the gas-phase dissociative ionization e⁻ + InH2(OMe) → InH2 + OCH3⁺ (rearranged) + 2 e⁻ / B2GP-PLYP-D3(BJ)//ωB97X-D3(BJ) (remark: not checked against measurements) / 0 K thermochemical limit for the reaction: 10.55 eV
monoclinic HfO₂, nearest-neighbor Hᵢ–Al_Hf pair, charge -1, spin 1/2, about C1 symmetry, nucleus: Hf with 7 O at 2.07 to 2.23 Å, 3.26 Å from the atom with the most spin / DD-PBE0 on HSE06 geometries (remark: this charge is never the stable one) / site spin magnetisation (Voronoi-cell integration): 0.142 electrons
dissociation of adsorbed BN(CH₃)₂ into adsorbed N(CH₃)₂ and B on Mo(111) / rev-vdW-DF2 (remark: not checked against measurements) / reaction energy with each species adsorbed separately: 0.27 eV
aluminum arsenide AlAs, nearest-neighbor Hᵢ–O_As pair, charge 0, Cs symmetry, local vibrational mode: the highest of 10 found about its light atoms, mainly a stretch of Al-H / r2SCAN (remark: further local modes may be missing; rough, as the stretch pulls hard on its neighbours) / ω_harm: 1618 1/cm / harmonic wavenumber for a supercell of 64 lattice sites with single-k-point sampling: 1627 1/cm / wavenumber ν̃ in the harmonic approximation for ²H on the defect's H site: 1155 1/cm
β-Si3N4(0001) with 6.0 NH2 and 6.0 NH per nm², band of the symmetric C-H stretch of CH3 bonded to Si (2 modes per cell) at the reacting site after the step N-H* + SiMe2(NMe2)2 → N-SiMe2(NMe2)* + HNMe2, 1.5 nm² cell / rev-vdW-DF2 (remark: not checked against measurements; the product may have lower forms) / infrared intensity per cell for polarization perpendicular to the surface: 5.3 km/mol
tungsten silicide WSi₂, [11̄0]-oriented step edge on the (110) face, C11b structure, unreconstructed, one layer high, from the vicinal (1 1 -1) surface with terraces 7.8 Å wide, lowest-energy edge termination in PBEsol at midway chemical potentials, whose least coordinated atom is Si with 5 neighbours, with 1 more Si atom per period than the crystal and its terraces would have, for the Si atom with 7 neighbours within 3.13 Å / PBEsol / outward displacement from the bulk position normal to the vicinal surface: -0.05 angstrom / mean bond strain with respect to the bulk crystal: -1.5 %
second intermediate in the aqueous oxidation of the Ge-Te bond of GeH2(OH)-TeGeH3 (a cluster model of GeTe) by H2O2, 3 further explicit waters, etchant at 1 mol/L, multistep oxidation; at this point: with the bond whole after the oxidant has split / B3LYP-D4/C-PCM / distance between the central Ge and the leaving Te: 2.673 angstrom
amorphous InGaZnO4, O atom (bonded to 2 Ga and 1 Zn; 2.94 Å from the defect) at an O vacancy (charge 0; the missing O was bonded to 2 In and 1 Ga; nearest metals In at 1.9 Å, In at 1.9 Å, Ga at 3.0 Å, In at 3.1 Å and Ga at 3.5 Å) / HSE06 on r2SCAN geometries (remark: such values missed their lab check; a learned potential made the glass; the sign means little, as η is near 1) / ¹⁷O NMR quadrupolar coupling parameter C_Q: -3.05 MHz
(0001) slab of AlN in the wurtzite structure between the RuO₂ faces of shorted SrRuO₃(001) electrodes, 8 cation planes thick, cubic perovskite SrRuO3 strained to fit the film, single domain / r2SCAN+rVV10 (remark: not checked against measurements) / minimum principal strain of the electrode matched to the film (tensile positive): -3.1 % / max. principal electrode strain for lattice matching to the film (tensile > 0): 0.7 %
gas-phase dissociation AlMe(nBu) → Al(nBu) + CH3 / ωB97M-V//ωB97X-D3(BJ) (remark: not checked against measurements) / BDE at 0 K: 1.83 eV
the gas-phase reaction Hf(iBu)(NMe2)3 → Hf(NMe2)3 + iBu / r2SCAN-D4//PBE0-D3(BJ) (remark: not checked against measurements) / bond dissociation enthalpy at 298 K: 290.5 kJ/mol
Ta2N (space group P-31m), Mn on N's site, the lowest of the inequivalent sites / r2SCAN (remark: not checked against measurements) / Mn impurity formation energy, referenced to bulk Mn and N₂: 7.13 eV
wurtzite-type ZnO with beryllium substituted on 33.3% of the cation sites, stress-free, one quasi-random Zn32Be16O48 cell, single domain / r2SCAN+rVV10 (remark: not checked against measurements) / piezoelectric modulus e33: 1.04 C/m2 / piezoelectric modulus e31: -0.55 C/m2 / piezoelectric modulus e15: -0.40 C/m2 / effective piezoelectric stress coefficient e31,f of a clamped film: -1.02 C/m2
anatase-type TiO₂ with Ti-site co-doping by 1 In and 1 V per 8 formula units, lowest arrangement found, stress-free, space group Cmm2, the ideal anatase cell's axes a ≤ b, single domain at 0 K and fixed strain / PBEsol (remark: the same calculation in r2SCAN+rVV10 missed its lab check; the cell is polar, so this may be a frozen ferroelectric's response) / ε_r along a between E = −1 and +1 MV/cm: 83.1 / P_a(1 MV/cm) − P_a(0): 7.27 μC cm⁻² / stored energy density at 1 MV/cm along a: 3.06 J/cm³
gas-phase reaction Si(NMe2)(OMe)3 → Si(OMe)3 + NMe2 / a collision-limit estimate on PBE0-D3(BJ) (remark: not checked against measurements) / maximum possible log10 k∞ at 200 °C, k∞ in s⁻¹: -24.8 / maximum possible log10 k∞ at 300 °C, k∞ in s⁻¹: -17.0 / maximum possible log10 k∞ at 400 °C, k∞ in s⁻¹: -11.6
a single Mg adatom on Mg(0001) / transition-state theory on r2SCAN+rVV10 (remark: this method missed its lab check on barriers; only a scale, as the barrier is under 3 kT) / single-path hopping rate in the most favorable direction at 25 °C: 1e+12 s⁻¹ / single-path hopping rate in the most favorable direction at 100 °C: 1.2e+12 s⁻¹ / single-path hopping rate in the most favorable direction at 250 °C: 1.4e+12 s⁻¹ / single-path hopping rate in the most favorable direction at 400 °C: 1.6e+12 s⁻¹
4H-SiC (space group P63mc), interstitial Ti, in its lowest form at each charge / HSE06 (remark: the spin is unsure; not checked against measurements) / trap level E_t − E_v (+/0): 2.71 eV / pressure coefficient of the (+1/0) charge transition level with respect to the valence band edge: 2 meV/GPa / pressure dependence of the (+1/0) level depth below E_C, d(E_C − E_T)/dP: 0 meV/GPa
lanthanum gold antimonide LaAuSb (space group #194), r2SCAN structure / HSE06 + Boltzmann transport with a constant mean free path (remark: the same calculation in r2SCAN missed its lab check; without dispersion, so weakly bound layers or chains may lie too far apart; its Fermi surface is small, so slight doping could change this greatly; this method found a gap on its coarse mesh, which may be false) / 295 K ordinary Hall coeff. (low field, B along a, − for electrons, + for holes): 306 ×10⁻¹⁰ m³/C / low-field ordinary Hall coeff. (295 K, B ∥ c, n-type negative): 204 ×10⁻¹⁰ m³/C / 295 K ordinary Hall coeff. (low field, avg. over directions, − for electrons, + for holes): 272 ×10⁻¹⁰ m³/C
cubic rocksalt (B1) Ga₀.₇₅Sc₀.₂₅N with 16.7% yttrium substitution on the cation sublattice, stress-free, one quasi-random Ga28Sc12Y8N48 cell / r2SCAN+rVV10 / average effective coordination number of Ga: 5.1 / average bond length of Ga: 2.111 angstrom / average effective coordination number of Sc: 5.8 / average bond length of Sc: 2.224 angstrom / average effective coordination number of Y: 5.8 / average bond length of Y: 2.323 angstrom
gas-phase dissociative ionization e⁻ + GeEtCl2 → GeCl2⁺ + C2H5 + 2 e⁻ / r2SCAN-D4//ωB97X-D3(BJ) (remark: not checked against measurements) / 0 K thermochemical limit for the reaction: 11.12 eV
splitting of an adsorbed CH species into atomic C and atomic H, both adsorbed on Ru(101̄5) / harmonic transition-state theory on optB88-vdW//rev-vdW-DF2 (remark: the same calculation in rev-vdW-DF2 missed its lab check on barriers) / log10(k_f/s⁻¹) at 200 °C: 4.4 / log10(k_f/s⁻¹) at 300 °C: 6.0 / log10(k_f/s⁻¹) at 400 °C: 7.1 / log10(k_rev/s⁻¹) at 300 °C, per site at unit coverages: 5.3
the reaction SiHI2* → SiHI* + I* on Si-terminated ZrSi2(021) (axes c < a < b) / r2SCAN+rVV10//rev-vdW-DF2 (remark: not checked against measurements) / reaction energy with each species adsorbed separately: -1.00 eV
nickel silicide NiSi₂, type-B ledge (close-packed, with a triangular microfacet as its riser) on the (111)-oriented surface, fluorite structure, unreconstructed, terrace ending in a whole Si-Ni-Si layer, one layer high, from the vicinal (553) surface with terraces 14.3 Å wide, second lowest-energy edge termination in PBEsol at midway chemical potentials, whose least coordinated atom is Ni with 4 neighbours, with 1 fewer Si atom per period than the crystal and its terraces would have, for the Ni atom with 4 neighbours within 2.80 Å / PBEsol / outward displacement from the bulk position normal to the vicinal surface: -0.25 angstrom / mean bond strain with respect to the bulk crystal: -3.5 % / centre of gravity of the occupied d states referenced to the Fermi energy: -2.13 eV
addition reaction MoO₂Cl₂ + HCHO → Mo(HCOO)(OH)Cl₂ in the gas phase / transition-state theory with Eckart tunneling on PBE0-D3(BJ)//ωB97X-D3(BJ) (remark: not checked against measurements; needs a change of spin, so may be far slower; may be far slower at low pressure) / log10 k (k in cm³ molecule⁻¹ s⁻¹, 100 °C, singlet path, high-pressure limit): -39.6 / log10 k (k in cm³ molecule⁻¹ s⁻¹, 200 °C, singlet path, high-pressure limit): -34.9 / log10 k (k in cm³ molecule⁻¹ s⁻¹, 300 °C, singlet path, high-pressure limit): -31.6 / log10 k (k in cm³ molecule⁻¹ s⁻¹, 400 °C, singlet path, high-pressure limit): -29.2